Computed values

| compound | space group | system | method | remark | result |
|---|---|---|---|---|---|
| rhombohedral TlFeCl6 | R-3 | all spins aligned parallel | DFT (PBEsol) | - | maximum site-projected spin moment 3.751 Bohr magnetons |
| GaAlBSb3 | Cm | - | HSE03 | - | calculated energy gap 0.49 eV |
| orthorhombic MnCoB2 | Pmc2_1 | pressurized to 8 GPa | PBEsol+DMFT | - | calculated energy gap 0.00 eV |
| rhombohedral Be2HgZn2Se5 | R3m | uniaxial strain ∥ [11-20]: +1.5%, transverse dimensions constant | hybrid DFT (HSE06) | - | calculated energy gap 1.53 eV |
| monoclinic C13H9BrN2O2S | P2_1/c | - | HISS+SOC | - | calculated smallest valence-to-conduction band gap at the same k-point 2.901 eV |
| PuNi5 | P6/mmm | +0.5% biaxial strain in the (0001) plane | DFT (r2SCAN) | - | average DOS within approximately ±0.2 eV of the Fermi level 1.047 states/eV per atom; spin polarization ratio near the Fermi energy -2.59 %; maximum site-projected spin moment 4.724 Bohr magnetons |
| hexagonal KSrSiO3F | P-6m2 | - | DFT (PBEsol) | - | wavenumber of the lowest-lying optical phonon at the Brillouin zone centre (negative if imaginary) -120.4 1/cm; orientationally averaged electronic relative permittivity εr,∞ 2.479; n_avg (long-wavelength limit, mean over directions) 1.574; linear birefringence (e-ray index minus o-ray index) -0.073 |
| orthorhombic V6Cr5Tl | Immm | - | DFT (PBEsol) | - | calculated energy gap 0.00 eV |
| monoclinic AsS2 | C2/m | - | HSE06+D3 | - | lattice parameter along the a axis 12.30 Å; unit-cell parameter b 3.673 Å; unit cell dimension c 6.823 Å; density ρ 3.284 g/cm³; average nearest-neighbour interatomic distance 2.162 Å; β angle of the conventional unit cell 114.2 ° |
| Mn2Pd3Al | P4mm | spins alternating (101) planes | DFT (r2SCAN) | doubtful: it includes the strain energy of another functional's geometry | energy relative to the FM-initialized state -90.45 meV per Mn atom |
| monoclinic SbAs3Se6 | P2_1/m | +0.8% uniaxial deformation along [100] | DFT (LDA) | - | calculated energy gap 0.45 eV |
| BaHfSb2O8 | C2/m | - | DFT (PBEsol) | doubtful | harmonic mean of the directional hole effective masses 3.189 m_e |
| monoclinic Hf4ZrTiN4O6 | Cm | pressurized to 2 GPa | DFT (r2SCAN) | - | median optical transition energy E_med 7.284 eV |
| Ta2SnO6 | C2/m | -2.4% biaxial strain in the (001) plane, other dimensions held | hybrid DFT (HSE06) | - | calculated smallest valence-to-conduction band gap at the same k-point 3.381 eV |
| Co2Pt4AuCu | P4mm | -3% biaxial strain in the (110) plane | DFT (r2SCAN) | - | V/N 13.9 Å3/atom |
| Ca2Pb3O8 | C2/m | - | TM | - | electron effective mass m* 0.32 m_e |
| tetragonal Sr2RuSe4 | I4/mmm | - | DFT (LDA) | - | average DOS within approximately ±0.2 eV of the Fermi level 0.836 states/eV per atom |
| hexagonal Ca3Ta2O3S4 | P6_3 | - | DFT (PBEsol) | - | C11 -427.6 GPa; C12 563.7 GPa; C13 50.14 GPa; C33 131.4 GPa; C44 28.56 GPa |
| NbAu2 | P6/mmm | -4.5% biaxial strain in the (11-20) plane, other dimensions held | hybrid DFT (HSE06) | doubtful | Fermi-surface average of vF 9.356 10⁵ m/s |
| Nd2Ni4AlSi3 | P-4m2 | - | BEEF-vdW | - | average DOS within approximately ±0.2 eV of the Fermi level 1.031 states/eV per atom; spin polarization ratio near the Fermi energy 38.21 %; maximum site-projected spin moment 3.042 Bohr magnetons |
| monoclinic SrMg3SnN4 | Cm | - | LAK | - | electron effective mass m* 0.23 m_e |
| BeCd3S2Te2 | R3m | - | DFT (r2SCAN) | - | bulk modulus B 52 GPa |
| BeCu2GeS4 | I-4 | -0.5% biaxial strain in the (001) plane | DFT (r2SCAN) | - | V/N 17.1 Å3/atom |
| monoclinic lanthanum disilicate | C2/m | - | MACE-MPA-0 (machine-learned potential) | - | bulk modulus B 112 GPa |
| triclinic C8H12P4 | P-1 | pressurized to 3 GPa | rVV10 | - | lattice parameter along the a axis 5.261 Å; unit-cell parameter b 6.208 Å; unit cell dimension c 7.815 Å; density ρ 1.566 g/cm³; average nearest-neighbour interatomic distance 1.261 Å; minimum distance from C to its nearest neighbors 1.093 Å |
| cubic SnTiBr6 | Fm-3m | - | DFT (LDA) | - | bulk modulus B 32 GPa |
| rhombohedral Sc4RhCo2Hg | R-3m | +1.2% equibiaxial strain in (0001) | DFT (PBEsol) | - | out-of-plane strain normal to (0001) -1.187 % |
| CdAl2O4 | P-42m | on the lattice of CdGa2O4 | hybrid DFT (HSE06) | - | average nearest-neighbour interatomic distance 1.869 Å; average Al-site bond length (4 nearest neighbors) 1.804 Å |
| C15 ZrCo2 | Fd-3m | - | r2SCAN+rVV10 | - | average DOS within approximately ±0.2 eV of the Fermi level 1.205 states/eV per atom |
| monoclinic Pb6Mg4Se4TeS5 | Pm | - | DFT (PBEsol) | - | formation energy -0.78 eV per atom |
| O3-NaScO2 | R-3m | - | evGW@r2SCAN | - | calculated energy gap 7.80 eV |
| tetragonal lithium aluminum selenide | I-42d | - | AM05 | - | C33 49.82 GPa; C44 26.06 GPa; Poisson's ratio from the Hill-averaged bulk and shear moduli 0.302; isotropic aggregate VP 4.206 km s⁻¹; transverse sound velocity vt of the polycrystalline aggregate 2.240 km s⁻¹; Debye temperature ΘD from the average sound velocity 260.1 K |